First-principles data

Compound & Symmetry & Case & Functional & V/N [Å³/atom] \\
\hline
Al$_{4}$Pb & No. 166 & - & PBE & 20.6 \\
ordered SrTi$_{0.5}$Hf$_{0.5}$O$_{3}$ & No. 38 & +1% biaxial strain in the (001) plane & PBE & 13.6 \\